First-principles data

1. Σ3 (55-1)/(117)[1-10] asymmetric tilt grain boundary in fcc Cu, uniaxial strain normal to the GB at 0 K (transverse lattice clamped), 53-site bicrystal supercell, 2.5 Å minimum lateral extent, 13 Å between boundaries: RPBE (remark: not checked against measurements) change in the ideal tensile strength from the weaker perfect grain's (that being pulled the same way in its smallest cell) -28.9 %